Simulation summary

r²SCAN shifted to the HSE06 gap gives Ca$_2$Si$_5$N$_8$ (P2$_1$, No. 4) a refractive index at long wavelengths of 2.01, an electronic permittivity of 4.03, a refractive index at 589 nm of 2.05, a birefringence at long wavelengths of 0.014, a birefringence at 589 nm of 0.015 and a Abbe number of 37. r²SCAN+rVV10 shifted to the HSE06 gap gives SrAc2S4 (I-42d) a refractive index at long wavelengths of 2.41, an electronic permittivity of 5.81, a refractive index at 589 nm of 2.53, a birefringence at long wavelengths of 0.010, a birefringence at 589 nm of 0.012 and a Abbe number of 16. r²SCAN+U shifted to the HSE06 gap predicts that VCa$_2$O$_4$ (I$\bar{4}$2d, No. 122) has a refractive index at long wavelengths of 1.82, an electronic permittivity of 3.30, a refractive index at 589 nm of 1.85, a birefringence at long wavelengths of 0.086, a birefringence at 589 nm of 0.090 and a Abbe number of 32. r²SCAN+U shifted to the HSE06 gap gives Na$_2$CoC$_2$O$_6$ (P$\bar{1}$, No. 2) a refractive index at long wavelengths of 1.64, an electronic permittivity of 2.70, a refractive index at 589 nm of 1.66, a birefringence at long wavelengths of 0.185, a birefringence at 589 nm of 0.197 and a Abbe number of 52. r²SCAN+rVV10 shifted to the HSE06 gap gives CeLa$_2$Cs$_2$S$_6$ (C2/m, No. 12) a refractive index at long wavelengths of 2.12, an electronic permittivity of 4.51, a refractive index at 589 nm of 2.27, a birefringence at long wavelengths of 0.166, a birefringence at 589 nm of 0.243 and an onset of direct absorption at 1 per μm of 2.69 eV. r²SCAN+rVV10 shifted to the HSE06 gap gives C$_{10}$H$_8$N$_2$O$_2$S$_2$Sn (P$\bar{1}$, No. 2) a refractive index at long wavelengths of 1.98, an electronic permittivity of 3.93, a refractive index at 589 nm of 2.08, a birefringence at long wavelengths of 0.255, a birefringence at 589 nm of 0.302 and a Abbe number of 13. r²SCAN+rVV10 shifted to the HSE06 gap predicts that NpScLi$_2$Cl$_8$ (P2/m, No. 10) has a refractive index at long wavelengths of 1.82, an electronic permittivity of 3.30, a refractive index at 589 nm of 1.87, a birefringence at long wavelengths of 0.104, a birefringence at 589 nm of 0.162 and an onset of direct absorption at 1 per μm of 2.93 eV. r²SCAN shifted to the HSE06 gap gives CuCa$_2$F$_6$ (Cmce, No. 64) a refractive index at long wavelengths of 1.46, an electronic permittivity of 2.13, a refractive index at 589 nm of 1.47, a birefringence at long wavelengths of 0.017, a birefringence at 589 nm of 0.018 and a Abbe number of 100.